Calculated properties

* Pb2ZrHfO6 (space group R3m, #160), under uniaxial strain of +1.6% in the [0001] direction, other dimensions fixed: GLLB-SC me* 0.41 m₀
* PbSiCSn (space group P3m1, #156): rev-vdW-DF2 length of lattice vector a 3.252 angstrom, c-axis lattice parameter 26.85 angstrom, density ρ 7.417 g cm⁻³, average distance from each atom to its closest neighbor 2.350 angstrom
* tin disulfide (SnS2) (space group I-42d, #122): GW (G₀W₀@PBE) computed smallest valence-to-conduction band gap at the same k-point 2.946 eV [experiment: SnS2 (CdI2 type (C6), P-3m1): smallest direct gap 2.88 eV (direct transition, optical absorption)]
* Cr4ZnSiC2 (space group P-6m2, #187), (0001) plane strained biaxially by +0.8%: PET-OMAD-S (machine-learned potential) V/N 11 Å^3/atom
* paraelectric lithium niobate: DFT (PBEsol) (remark: doubtful: it includes the strain energy of another functional's geometry) heat of formation -2.5 eV per atom [experiment: LiNbO3 (R3c): formation enthalpy -1338 kJ/mol]
* MoGeSi (space group P4/mmm, #123), (001) plane strained biaxially by -0.75%: DFT (PBE) density of states within about 0.2 eV of the Fermi energy 0.168 states/eV per atom, strain energy per atom 2.287 meV atom⁻¹, mean biaxial stress (tension positive) -3.213 GPa
* Al2SbAs (space group P-4m2): DFT (PBE) (remark: doubtful) V/N 27 Å^3/atom
* KLiNb2O6 (space group R3, #146): DFT (PBEsol) length of lattice vector a 5.547 angstrom, c-axis lattice parameter 13.96 angstrom, density ρ 4.392 g cm⁻³, average distance from each atom to its closest neighbor 1.982 angstrom